{"formula": "Ba3Sr3Sn2O2", "sg": "No. 166", "case": "m/n superlattice, m = 1, n = 1", "xc": "PBEsol+D3", "cell volume per atom [Å^3/atom]": 28.5}
{"formula": "ScInNb2O8", "sg": "No. 3", "case": "m/n superlattice, m = 1, n = 1", "xc": "DFT (PBEsol)", "cell volume per atom [Å^3/atom]": 11.8}
{"formula": "Mo4IrRhCo2", "sg": "No. 123", "case": "m/n superlattice, m = 1, n = 1", "xc": "N12", "ΔEf [eV/atom]": -0.11}
{"formula": "Nb2Se3", "sg": "No. 11", "xc": "TASK", "DOS within ~0.4 eV of EF [states/eV per atom]": 0.423}
{"formula": "Ti4GeC2P", "sg": "No. 187", "xc": "PBEsol+DMFT", "largest local d moment surviving at long times in the paramagnet [Bohr magnetons]": 0.070, "maximum instantaneous local moment of a d shell [Bohr magnetons]": 1.558, "quasiparticle mass enhancement": 1.106}
{"formula": "Ta2Nb5V5", "sg": "No. 13", "case": "m/n superlattice, m = 2, n = 2", "xc": "PET-OMat-S (machine-learned potential)", "isotropic shear modulus μ (Hill approximation) [GPa]": 28.34, "E_Hill [GPa]": 80.57, "Poisson's ratio νH in the Hill approximation": 0.421, "polycrystalline longitudinal elastic wave velocity vl [km s⁻¹]": 4.780, "polycrystalline transverse sound velocity [km s⁻¹]": 1.763, "Debye characteristic temperature from elastic data [K]": 234.5}
{"formula": "Ni2Al3", "sg": "No. 139", "lab value": "Ni2Al3 (P-3m1): density 4.787 g/cm³ (X-ray)", "xc": "r2SCAN meta-GGA", "density ρ [g/cm^3]": 5.284, "⟨dNN⟩ [angstrom]": 2.459, "lattice constant a [angstrom]": 2.970, "unit-cell edge length c [angstrom]": 14.13, "mean bond length at the Ni site for 14-fold coordination [angstrom]": 2.690}
{"formula": "Au2MnRhS4", "sg": "P2", "case": "1 + 1 superlattice", "xc": "optPBE-vdW", "total magnetic moment per atom [μB per atom]": 0.25}
{"formula": "SnAt2", "case": "sheet, two monolayers stacked with a 180° twist, astatine above tin", "xc": "LDA+SOC", "CBM depth below vacuum [eV]": 4.24}
{"formula": "CaYSeS", "sg": "No. 123", "case": "m/n superlattice, m = 1, n = 1", "xc": "DFT-LDA", "calculated band gap Eg [eV]": 0.00}
{"formula": "Mg2YLuAu4Zn4", "sg": "No. 10", "case": "m/n superlattice, m = 1, n = 1", "xc": "LAK", "remark": "doubtful: it includes the strain energy of another functional's geometry", "ΔEf [eV/atom]": -0.52}
{"formula": "Mg2RuAg", "sg": "P4/mmm", "xc": "HSE12s", "calculated band gap Eg [eV]": 0.00}
{"formula": "ZrTiGe2O8", "sg": "P2/c", "case": "2 + 2 superlattice", "xc": "r2SCAN meta-GGA", "ΔEf [eV/atom]": -2.63}
{"formula": "TiIrRhZn", "sg": "No. 216", "xc": "PET-OMat-S (machine-learned potential)", "cell volume per atom [Å^3/atom]": 14.3}
{"formula": "V2Rh", "sg": "C2/m", "xc": "DFT (PBEsol)", "ΔEf [eV/atom]": -0.26}
{"formula": "tantalum diselenide (TaSe2)", "case": "sheet", "xc": "HSE06+D3(BJ)", "remark": "doubtful: it includes the strain energy of another functional's geometry", "ΔEf [eV/atom]": -0.70}